Calculations on rhombohedral Fe$_{3}$GaN (R-3m, #166) with r2SCAN yield a solar absorptance of an opaque sample of 49 %, a T$_{lum}$ (film thickness 10 nm) of 29 %, a hyperbolic bandwidth of 0.00 eV and a mean interband ε″ (800–2500 nm) of 35.